{"compound": "B1 CdO", "system": "(001) plane strained biaxially by +1.6%, remaining dimensions unchanged", "method": "PET-OMat-S (machine-learned potential)", "energy relative to the unstrained cell [meV/atom]": 5.507, "mean in-plane stress, positive in tension [GPa]": 3.898}
{"compound": "tetragonal Gd2Li2In", "space_group": "P4/mbm", "method": "MACE-MPA-0 (machine-learned potential)", "lowest optical phonon at the zone centre (negative if imaginary) [cm⁻¹]": 42.76}
{"compound": "monoclinic Ni2Se3", "space_group": "P21/m", "method": "r2SCAN", "mean distance from the Ni site to its 6 nearest neighbours [Å]": 2.431}
{"compound": "Cd3Zn3Se5Te", "space_group": "P3m1", "system": "+0.8% biaxial strain in the (0001) plane", "method": "M05-2X", "theoretical band gap [eV]": 3.79}
{"compound": "triclinic Cu2ZnCdGa2S6", "space_group": "P1", "system": "biaxially strained by -2.4% in the (001) plane", "method": "r2SCAN", "theoretical band gap [eV]": 0.85}
{"compound": "Ag3Ge", "space_group": "Pmmn", "method": "BEEF-vdW", "density of states within about 0.4 eV of the Fermi level [states/eV per atom]": 0.272}
{"compound": "orthorhombic FeCo3Ni2", "space_group": "Amm2", "method": "HSE06", "density of states within about 0.2 eV of the Fermi level [states/eV per atom]": 0.296, "spin polarisation near the Fermi level [%]": -33.32, "largest spin moment on one atom [μB]": 3.122}
{"compound": "Fe9Al2Pt", "space_group": "P-3m1", "method": "MACE-MPA-0 (machine-learned potential)", "bulk modulus [GPa]": 153}
{"compound": "Cu2InBS4", "space_group": "I-4", "method": "r2SCAN", "theoretical smallest direct gap [eV]": 1.613}
{"compound": "hexagonal SrGa2P2", "space_group": "P63/mmc", "method": "PBEsol", "volume [Å³ per atom]": 21.9}
{"compound": "rhombohedral IrO3", "space_group": "R-3c", "system": "biaxially strained by -1% in the (11-20) plane", "method": "LDA", "density of states within about 0.2 eV of the Fermi level [states/eV per atom]": 0.464}
{"compound": "hexagonal V3Se4Te2", "space_group": "P-6m2", "method": "r²SCAN+D3(BJ)", "density of states within about 0.2 eV of the Fermi level [states/eV per atom]": 0.194, "spin polarisation near the Fermi level [%]": 10.51, "largest spin moment on one atom [μB]": 1.200}
{"compound": "cubic ZrTa3", "space_group": "Fm-3m", "system": "cell parameters taken from TiTa3", "method": "HSE06", "density of states within about 0.2 eV of the Fermi level [states/eV per atom]": 1.117, "mean Fermi velocity [10⁵ m/s]": 5.996, "shear modulus (Hill average) [GPa]": 61.52, "Young's modulus (Hill average) [GPa]": 168.2, "elastic constant C11 [GPa]": 275.0, "elastic constant C12 [GPa]": 179.9}
{"compound": "Hf4Zr4CN", "space_group": "C2/m", "method": "HSE06", "density of states within about 0.2 eV of the Fermi level [states/eV per atom]": 0.588}
{"compound": "Hf2NbSb", "space_group": "Ama2", "method": "PET-OMAD-S (machine-learned potential)", "remark": "without LO-TO splitting", "highest zone-center phonon [cm⁻¹]": 218}
{"compound": "W4RuRhAl6", "space_group": "P-3m1", "method": "LDA", "remark": "doubtful: it includes the strain energy of another functional's geometry", "formation energy [eV per atom]": -0.28}